Calculated properties

Crystal & Symmetry & Case & Theory & Remark & Result \\
\hline
cubic TiN & Fm-3m & unsupported 0.64-nm-thick nanosheet with (100) faces, made, 3 atomic layers, with 5.6 F atoms/nm² adsorbed in an ordered layer on the top face, 300 K, current along [011] & RPBE on rescaled r²SCAN geometries & not checked against measurements & conductance per unit width in the ballistic limit 7.47 G₀/nm; ballistic conductance per unit area 0.903 ×10¹⁵ S/m²; ratio of ballistic conductance per cross-sectional area to that of the bulk 0.734; bulk-normalized conductivity (CRTA, same τ as bulk) 0.647; ballistic conductance normalised by that of the bare film for the same transport direction 0.776 \\
tetragonal (P42/nmc) Hf0.5Zr0.5O2 with Ca on 3.12% of the cation sites and compensating vacancies on 1.56% of the O sites & - & stress-free, one quasi-random Zr16Hf15CaO63 cell & r²SCAN+rVV10 & - & ECN(O) 3.4; mean bond length around O 2.149 Å \\
Ru–Bi pair (neutral atoms, isolated) & - & lowest electronic state found & scalar-relativistic r²SCAN & - & excitation energy from the lowest to the next electron configuration found at 1.5 Å 0.75 eV; excitation energy from the lowest to the next electron configuration found at 1.6 Å 0.77 eV; excitation energy from the lowest to the next electron configuration found at 1.8 Å 0.20 eV; excitation energy from the lowest to the next electron configuration found at 2 Å 0.33 eV; excitation energy from the lowest to the next electron configuration found at 2.2 Å 0.11 eV; excitation energy from the lowest to the next electron configuration found at 2.4 Å 0.01 eV \\
2H-WSe2 & - & interstitial arsenic (As_i) & DD-RSH-CAM & a charge may not be stable; a lower state may be missing; this method missed its lab check & max. stable charge state q 2 e \\
polar o-ZrO2 with 3.12% of the cations replaced by Ba and 1.56% of the O sites left vacant as compensation & - & (111) film at -2% biaxial strain, one quasi-random Zr31BaO63 cell, lowest unconstrained path found for polarization reversal in 32 formula units & HSE06 on r²SCAN+rVV10 geometries & not checked against measurements & switching barrier E_b 28.3 meV per formula unit \\
Si3N4 on the polar faces of Al0.25Ga0.75N & - & N vacancy (charge -1; 1.4 Å into the amorphous Si3N4 from the interface at the N face (000-1) of Al0.25Ga0.75N; nearest its centre are Si at 1.0 Å, Si at 1.7 Å and Si at 2.0 Å) in a stack & PBEsol on HSE06 geometries & atoms' shifts narrowly missed their lab check; one small model of the interface & defect-induced N 1s XPS binding energy shift in the initial-state approximation for the one atom of the higher-valued of 2 types located 2.7 Å from the center of the defect -0.12 eV; defect-induced Si 2p BE shift in the initial-state approximation (one atom, 3.0 Å from the defect center) -0.22 eV; defect-induced N 1s XPS binding energy shift in the initial-state approximation for an atom located 3.1 Å from the center of the defect, ranked 3rd of the 3 types there in descending order of value -0.77 eV; defect-induced ΔE_B(N 1s) (initial state, one atom 3.1 Å from the defect center, 2nd highest of 3 distinct values there) -0.52 eV; change in N 1s binding energy on introducing the defect (initial-state model, single-atom value, highest among 3 kinds of site 3.1 Å from the defect centre) -0.07 eV; defect-induced Si 2p BE shift in the initial-state approximation (one atom, 3.1 Å from the defect center) -0.60 eV \\
interstitially incorporated Mo in amorphous TiO2 & - & charge +5, Fermi level at mid-gap, mean over cells' lowest sites & PBEsol on r²SCAN geometries & not checked against measurements; a learned potential made the glass & solution energy referenced to bulk Mo -4.05 eV; solution energy referenced to the isolated Mo atom -11.17 eV \\
OSG network (SiCOH) of composition Si32C16O48H32 whose bridging units are 25% CH2 & - & reaction Si-O + H2 → Si-H + H-O of one molecule with one Si-O bond, at the bond with the lowest transition state found & rev-vdW-DF2 on r²SCAN+rVV10 geometries & barely checked against measurements; the glass is a bond-switching model; probably about 0.2 eV too low, to judge by coupled cluster on molecules & barrier height from the molecule's lowest-energy configuration adjacent to the bond 2.24 eV \\
reaction 3/2 RhSi(s) + SiH2I2(g) → 1/2 Rh3Si4(s) + 1/2 SiI4(g) + H2(g) & - & - & optB88-vdW//rev-vdW-DF2 & not checked against measurements & electronic energy of reaction -0.08 eV; reaction free energy at 200 °C with each gas at 1 bar -0.25 eV; reaction free energy at 300 °C with each gas at 1 bar -0.28 eV; reaction free energy at 400 °C with each gas at 1 bar -0.31 eV \\
a-InGaZnO (In:Ga:Zn = 4:1:1) & - & In atom (bonded to 5 O; to 6 O without the defect; 2.81 Å from the defect) at interstitial H (charge +1; as a hydroxyl; nearest metals In at 2.4 Å, In at 2.8 Å, In at 2.8 Å, In at 2.9 Å and Ga at 3.0 Å) & HSE06 on r²SCAN geometries & such values missed their lab check, which had only other elements; a learned potential made the glass & ¹¹⁵In NQCC (C_Q) 376 MHz \\
a-InGaZnO (In:Ga:Zn = 1:1:2) & - & O atom (bonded to 1 In and 2 Zn; 2.99 Å from the defect) at interstitial H (charge +1; as a hydroxyl; nearest metals Zn at 2.2 Å, Zn at 2.5 Å, In at 2.6 Å, In at 2.8 Å and In at 2.8 Å) & HSE06 on r²SCAN geometries & such values missed their lab check; a learned potential made the glass & ¹⁷O quadrupolar coupling constant C_Q 6.31 MHz \\
methylated amorphous SiO2 with 2.8 × 10¹⁴ Si-CH3/cm² and 1.4 × 10¹⁴ OH/cm² (SiOCH model) & - & reaction [C4H10O3Si]H* + Ru(EtCp)2 → [C4H10O3Si]Ru(EtCp)* + EtCpH (Ru(EtCp)2 = bis(ethylcyclopentadienyl)ruthenium) at a full inhibitor layer of butyltrihydroxysilane (bound by Si(nBu)(OH)3 → SiC4H11O3* + H*; 2.8 per nm²), less one molecule per cell,, 1.45 nm² cell & rev-vdW-DF2//r²SCAN+rVV10 & not checked against measurements; an unconfirmed saddle; one patch of a glass that a learned potential made; the slab may have a lower form & apparent activation energy relative to the separated reactants 1.02 eV; reaction barrier from the adsorbed state 1.83 eV \\